Calculated properties

formula & symmetry & system & functional & remark & result & lab value \\
\hline
BeZnP4 & Pbca & - & r2SCAN & - & calculated density 3.08 g/cm^3; energy above the lowest-energy combination of other phases -11 meV per atom; atomisation energy per atom 3.51 eV per atom & - \\
MgBe2(PO4)2 & R3 & (11-20) surface & r2SCAN & - & surface energy γ 0.95 J/m^2 & - \\
CePt$_{8}$ & No. 162 & - & r2SCAN & - & calculated density 19.09 g/cm^3; energy above the lowest-energy combination of other phases 107 meV per atom; atomisation energy per atom 5.91 eV per atom; N(E$_{F}$) 1.02 per eV per atom & - \\
B$_{3}$MgNi$_{9}$Tb$_{2}$Zn$_{3}$ & No. 166 & carbon at an interstitial site (C$_{\mathrm{i}}$) & r2SCAN & 4f moments left out & difference in total cell magnetic moment (with minus without one interstitial C atom) 0.00 μB & - \\
GeMg$_{6}$O$_{8}$ & No. 65 & - & HSE06 & - & calculated VBM–CBM gap 6.05 eV & - \\
Na2FeS3 & P21 & - & r2SCAN & - & largest local moment 2.98 μB; magnetisation μ$_{0M}$ 0.00 T; energy change from FM to the most stable non-FM ordering -94.1 meV per magnetic atom & - \\
B$_{2}$GaW$_{2}$ & No. 59 & neutral vacant gallium site (Va$_{\mathrm{Ga}}$), Ga-rich regime & r2SCAN & - & formation energy E$_{f}$ -0.32 eV & - \\
La32BTe23 & I-4 & - & r2SCAN+rVV10 & - & E$_{f}$ -1.48 eV per atom & - \\
calcium ferrite-type Al$_{2}$MgO$_{4}$ & No. 62 & - & HSEsol & - & ε$_{inf}$ 3.07; frequency of the lowest Γ-point optical mode 119 cm^-1; ω$_{max}$(Γ) with LO–TO splitting 918 cm^-1 & Al2MgO4 (Fd-3m): electronic permittivity 3 (from n squared) \\
Ge$_{23}$N$_{32}$Ti(001) surface & No. 12 & - & r2SCAN & - & surface energy γ 1.83 J/m^2 & - \\
Cl$_{5}$La$_{5}$O$_{12}$SrW$_{2}$ & No. 2 & - & r2SCAN+rVV10 & - & mean atomic volume 16.6 Å³ per atom & - \\
Ti8C2N5 & Immm & - & r2SCAN & - & calculated density 5.15 g/cm^3; energy above the lowest-energy combination of other phases 5 meV per atom; atomisation energy per atom 6.75 eV per atom; N(E$_{F}$) 0.34 per eV per atom & - \\
Ge$_{6}$HgIn$_{14}$S$_{28}$(001) surface & No. 2 & - & r2SCAN & - & surface energy γ 0.25 J/m^2 & - \\
H$_{6}$RuZn$_{2}$ & No. 148 & - & HSE06 & - & calculated VBM–CBM gap 3.91 eV & - \\
Yb2CrO6 & C2/c & - & HSE06 & - & calculated VBM–CBM gap 2.98 eV & - \\
AsGe & No. 176 & indium dopant on a germanium site (In$_{\mathrm{Ge}}$) & the study of a defect (r2SCAN, against HSE06's band edges) & - & ΔH$_{f}$ of the defect at E$_{F}$ = E$_{VBM}$ + E$_{g}$/2 in its most favorable growth limit 0.90 eV & - \\